Simulation summary

InGaZnO₄ (amorphous, quench rate = 3 K/ps), Zn atom (bonded to 5 O; to 4 O without the defect; 3.83 Å from the defect) at interstitial H (charge -1; as H on metal; nearest metals Zn at 1.8 Å, In at 1.9 Å, Zn at 2.5 Å, In at 3.4 Å and Zn at 3.5 Å)
functional: r2SCAN
remark: such values missed their lab check; a learned potential made the glass; usually not the lowest form at this charge; includes a lasting rearrangement of the glass
quadrupole coupling C_Q of ⁶⁷Zn: 25.9 MHz
field-gradient asymmetry η: 0.60

e + IrOI → O + IrI+ + 2e (dissociative ionization, gas phase)
functional: B2GP-PLYP-D3(BJ)//ωB97X-D3(BJ)
remark: not checked against measurements; a ground state's spin is unsure
thermochemical threshold energy at 0 K: 13.59 eV